DFT results

[rev-vdW-DF2//r2SCAN+rVV10] Nb(110) with 3.3×10¹⁴ F/cm² on its terrace, etch step *NbO + *F → NbOF(g) (the Nb is an adatom, and takes F from the terrace), surface area of 1.23 nm² per cell (remark: not checked against measurements): E_TS − E_products(ads) = 0.42 eV
[B2GP-PLYP-D3(BJ)//ωB97X-D3(BJ)] gas-phase Mo(CO)⁺ production via e⁻ + Mo(CO)(PF3) → Mo(CO)⁺ + PF3 + 2e⁻ (remark: not checked against measurements; a ground state's spin is unsure): E_th (thermochemical, 0 K) = 8.17 eV
[ωB97M-V//ωB97X-D3(BJ)] gas-phase ion-pair formation e⁻ + HfCl2(NEtMe) → HfCl(NEtMe)⁺ (rearranged) + Cl⁻ + e⁻ (remark: not checked against measurements): E_th (thermochemical, 0 K) = 7.79 eV
[ωB97M-V/SMD//B3LYP-D4] aqueous H2O2/H3O⁺ oxidation of the Ga-P bond in the GaP model cluster Ga(OH)2(H2O)-PH2, 3 extra explicit H2O, preassociated etchant at 1 mol/L, multistep oxidation (remark: this method missed its lab check; includes the metal's uptake of water; the metal may hold too few waters): ΔE_elec of the reactant complex vs. separated reactants = -102.5 kJ/mol, electronic energy of the first intermediate relative to the separated reactants (with the bond whole and no new group other than water on the metal after the oxidant has split) = -419.2 kJ/mol, ΔE_elec of the H-transfer transition state TS2 vs. separated reactants = -409.6 kJ/mol, electronic energy of the second intermediate relative to the separated reactants (with the bond whole and no new group other than water on the metal after the oxidant has split) = -426.3 kJ/mol, E_elec of the Ga–O bond-forming transition state TS3 relative to the sum of the isolated reactant energies = -402.7 kJ/mol, electronic energy of the third intermediate relative to the separated reactants (with the bond whole and a new group other than water on the metal after the oxidant has split) = -431.7 kJ/mol
[r2SCAN] hcp Ru (11-22)[1-100] symmetric tilt grain boundary containing F, ground-state interstitial site, Γ = 1/0.95 atoms/nm² (remark: this method missed its lab check): E_seg vs. substitutional solute in bulk Ru (E_seg < 0: segregation favored) = 0.10 eV
[r2SCAN] amorphous mixed oxide of indium, gallium and zinc in the atomic proportions 5:1:3, O atom (bonded to 3 In and 1 Zn; 3.13 Å from the defect) at an O vacancy holding one H (charge -1; as H on metal; the missing O was bonded to 2 In, 1 Ga and 1 Zn; nearest metals In at 1.8 Å, In at 1.9 Å, In at 2.7 Å, In at 3.3 Å and Ga at 3.6 Å) (remark: not checked against measurements; a learned potential made the glass; it may ionize in a larger cell; metals trap two of the electrons, and in HSE06 such forms are almost never as stable as charge +1; without the cell's charged background, about 0.2 eV higher per unit of positive charge; with the core hole its sign may differ): initial-state chemical shift of the O 1s binding energy from its mean in the defect-free film = 0.50 eV, initial-state O 1s core-level binding energy shift relative to the same atom in the defect-free structure = 0.03 eV
[HSE06 (relaxed in HSE06)] low-density amorphous InGaZnO4 (mass density 5.24 g/cm³) containing an H_i defect, site mean (remark: a learned potential made the glass; probably too shallow; leaves out levels buried in the valence band, so may be too shallow): occupied Kohn-Sham level of H relative to the CBM, charge state -1 = -2.13 eV
[PBEsol] rutile TiO2 with 1 Ti replaced by Al and 1 interstitial hydrogen in a supercell of 8 formula units, (110) film strained to lattice-match SnO2, minimum-energy configuration among those sampled, P1 space group (remark: not checked against measurements): energy of the strained cell relative to the stress-free cell = 284.5 meV per formula unit, mean in-plane stress σ_∥ (tension positive) = 15.8 GPa, in-plane misfit strain from the basal lattice constant (tensile positive) = 3.97 %, ε_in-plane imposed through lattice constant c (tensile strain positive) = 9.43 %
[DD-r2SCAN] m-HfO2, nitrogen–silicon defect pair (N_i–Si_Hf), ground-state structure at each charge state q (remark: the supercell may bias an open shell's anisotropy; not checked against measurements): linear strain dependence of the formation energy under in-plane biaxial tension on (001), defect charge +2, Fermi level pinned at the valence band edge = -94 meV/%, strain derivative of the defect formation energy under uniaxial tension along [100], charge state +2, Fermi level at the VBM = 72 meV/%
[PBEsol on r2SCAN geometries] monoclinic HfO2(010) between W(110) electrodes, model's 42 Hf atoms bonded to seven O in the monoclinic HfO2(010) in a stack (remark: atoms' shifts narrowly missed their lab check; one small model of the interface; the shift's zero is unsure by a few tenths of an eV; the frozen core made Hf's shifts 21% too large in test molecules): average hafnium 4f binding-energy shift without final-state effects, measured from the mean line position in monoclinic HfO2(010) at a distance of 3 to 5.5 Å from the metal = -0.01 eV, lowest hafnium 4f binding-energy shift excluding final-state screening, referred to the average photoemission line in monoclinic-phase HfO2(010) between 3 and 5.5 Å from the metal = -0.57 eV, maximum initial-state Hf 4f core-level shift relative to the mean line in monoclinic HfO2(010) at 3 to 5.5 Å from the metal = 0.28 eV
[r2SCAN] (Ca, Si)-codoped w-AlN with Ca on 16.7% and Si on 16.7% of cation sites, (0001) monodomain film, in-plane biaxial strain 0%, a single quasi-random Al32Ca8Si8N48 configuration (remark: not checked against measurements): elastic modulus C11 = 313 GPa, elastic modulus C12 = 127 GPa, elastic modulus C13 = 98 GPa, elastic modulus C33 = 290 GPa, elastic modulus C44 = 93 GPa
[transition-state theory on optB88-vdW//r2SCAN+rVV10] amorphous MoO3, OH coverage 4.1 nm⁻² (native MoOx model), reaction O-[C3H9Si]* + HfCl4 → O-HfCl3* + [C3H9Si]Cl at a full inhibitor layer of (dimethylamino)trimethylsilane (bound by SiMe3(NMe2) + H* → SiC3H9* + C2H7N; 2.7 per nm²), less one molecule per cell,, 1.46 nm² periodic slab, gas held at 10 Pa (remark: not checked against measurements; one patch of a glass that a learned potential made; with estimated vibrations): common logarithm of the net per-site reaction rate in s⁻¹ at 150 °C, competition from other reactions ignored = -8.0, common logarithm of the net per-site reaction rate in s⁻¹ at 250 °C, competition from other reactions ignored = -5.1, common logarithm of the net per-site reaction rate in s⁻¹ at 350 °C, competition from other reactions ignored = -4.3